[r2SCAN] CoIr4Ru (No. 36): Co 3d partial density of states at the Fermi level per eV per Co atom = 0.87, Ru 4d partial density of states at the Fermi level per eV per Ru atom = 0.98, Ir 5d partial density of states at the Fermi level per eV per Ir atom = 0.74
[r2SCAN] Al3Mg2Pd (No. 194): Pd 4d partial density of states at the Fermi level per eV per Pd atom = 0.098, Al 3p partial density of states at the Fermi level per eV per Al atom = 0.28
[r2SCAN] Ti4FeN2 (Cmcm): Ti 3d partial density of states at the Fermi level per eV per Ti atom = 0.53, Fe 3d partial density of states at the Fermi level per eV per Fe atom = 0.67, N 2p partial density of states at the Fermi level per eV per N atom = 0.065
[r2SCAN] IrPdPt3 (No. 2): Ir 5d partial density of states at the Fermi level per eV per Ir atom = 1.97, Pd 4d partial density of states at the Fermi level per eV per Pd atom = 1.22, Pt 5d partial density of states at the Fermi level per eV per Pt atom = 1.37
[r²SCAN+rVV10] MnCrSe4 (P2/m): Mn 3d partial density of states at the Fermi level per eV per Mn atom = 0.090, Cr 3d partial density of states at the Fermi level per eV per Cr atom = 0.33, Se 4p partial density of states at the Fermi level per eV per Se atom = 0.37
[r2SCAN] La5CuIn4 (P4/mmm): La 5d partial density of states at the Fermi level per eV per La atom = 0.97, La 4f partial density of states at the Fermi level per eV per La atom = 0.098, Cu 3d partial density of states at the Fermi level per eV per Cu atom = 0.17, In 5s partial density of states at the Fermi level per eV per In atom = 0.039, In 5p partial density of states at the Fermi level per eV per In atom = 0.39
[r2SCAN] Hf2AuAl (P4/mmm): Hf 5d partial density of states at the Fermi level per eV per Hf atom = 1.20, Au 5d partial density of states at the Fermi level per eV per Au atom = 0.13, Al 3p partial density of states at the Fermi level per eV per Al atom = 0.16
[r2SCAN] Co3Mg2P (No. 166): Co 3d partial density of states at the Fermi level per eV per Co atom = 0.44, P 3p partial density of states at the Fermi level per eV per P atom = 0.10
[r2SCAN] Rh6TaTi (No. 123): Ti 3d partial density of states at the Fermi level per eV per Ti atom = 0.38, Ta 5d partial density of states at the Fermi level per eV per Ta atom = 0.31, Rh 4d partial density of states at the Fermi level per eV per Rh atom = 0.52
[r2SCAN] Ag3In2Y (No. 12): Y 4d partial density of states at the Fermi level per eV per Y atom = 0.88, Ag 4d partial density of states at the Fermi level per eV per Ag atom = 0.053, In 5s partial density of states at the Fermi level per eV per In atom = 0.059, In 5p partial density of states at the Fermi level per eV per In atom = 0.44
[r2SCAN] Ca3Co2Ga9 (No. 71): Ca 3d partial density of states at the Fermi level per eV per Ca atom = 0.22, Co 3d partial density of states at the Fermi level per eV per Co atom = 1.05, Ga 4s partial density of states at the Fermi level per eV per Ga atom = 0.021, Ga 4p partial density of states at the Fermi level per eV per Ga atom = 0.18
[r2SCAN] Ca3Pt8Sr (No. 160): Sr 4d partial density of states at the Fermi level per eV per Sr atom = 0.35, Ca 3d partial density of states at the Fermi level per eV per Ca atom = 0.23, Pt 5d partial density of states at the Fermi level per eV per Pt atom = 0.58